Simulation summary

Calculations on Ga substituting for Al near the interface of Al2O3 on Al0.25Ga0.75N(0001) (Al0.25Ga0.75N(0001)/a-Al2O3, Ga face, interface 1, 2.8 Å into a-Al2O3, site coordinated by 6 O) with DFT-HSE06 (remark: one site in one model; shallow levels aren't counted) yield a stable charge state across the Al0.25Ga0.75N band gap of 0.00 e. With TASK, we obtain for a substitutional Mg at the Ga dangling-bond site (three N neighbours) near the interface between SiO2 and the polar faces of Al0.25Ga0.75N (0.6 Å inside Al0.25Ga0.75N from interface 1, where its (0001) metal face meets SiO2) (remark: one site in one model; shallow levels aren't counted) a stable charge state across the Al0.25Ga0.75N band gap of 0.00 e. With TASK, we obtain for Si_Ga near the interface of the Si3N4-capped polar faces of Al0.25Ga0.75N (Al0.25Ga0.75N side of interface 1 (metal face (0001), against Si3N4), 5.8 Å deep, coordinated by 4 N) (remark: one site in one model; shallow levels aren't counted) a stable charge state across the Al0.25Ga0.75N band gap of 1 e.